Crystal; Symmetry; System; observed; Method; Result
SnSb2O6; P-31m; -; -; PBEsol; conduction-band effective mass 0.35 m0
MgBeMn2Te4; Cm, #8; [010] axis strained by +4.5%, remaining dimensions unchanged; -; GW (G0W0@r2SCAN); calculated band gap 3.32 eV
FeCo4Pt; P6/mmm, #191; strained +4.5% in shear between [0001] and [11-20]; -; optB88-vdW; net magnetic moment μ 1.62 μB per atom
ZnAsP; I212121; -; -; PBEsol; calculated lowest direct bandgap 1.325 eV
TaNb2VN4; Pmm2; -; -; r2SCAN; ΔE_f -1.34 eV atom⁻¹
LaYAl2O6; Imm2, #44; at 3 gigapascals; -; PBEsol; conduction-band effective mass 0.76 m0
HfAl2F8; C2/m, #12; +2% equibiaxial strain in (010), other strain components zero; -; TM; calculated lowest direct bandgap 2.895 eV
ZrPo; P6_3/mmc, #194; -; a = 4.031, c = 6.907 Å (NiAs type, 298 K); r2SCAN; "crystallographic density D_x 9.402 g cm⁻³; mean nearest-neighbor separation 3.047 Å; cell length a 3.812 Å; cell parameter along the c axis 8.428 Å; mean distance d_avg of the 6 nearest atoms from the Zr site 3.047 Å"
FrK2NbO4; I-42m; +1.5% shear strain between [110] and [001]; -; HSE06+BSE; "E_b^exc of the direct-exciton ground state 0.819 eV; E_opt (first bright exciton) 4.254 eV; n_BSE(589 nm) 1.794"
HfPtMn; I4mm, #107; -; -; PET-OMat-S (machine-learned potential); bulk elastic modulus 131 GPa
Zr5Sb4; P6_3/mcm, #193; biaxial ε_∥ = -3%, (11-20) plane; -; r2SCAN; "cell length a 8.685 Å; cell parameter along the c axis 5.779 Å; crystallographic density D_x 8.065 g cm⁻³; mean nearest-neighbor separation 2.883 Å; shortest Zr nearest-neighbour distance 2.834 Å; longest Zr–X distance (X = first-shell neighbor) 3.168 Å"
C3H7PO2; P-1, #2; at 1 gigapascals; -; HSE06+D3; cell volume per atom 9.7 Å3/atom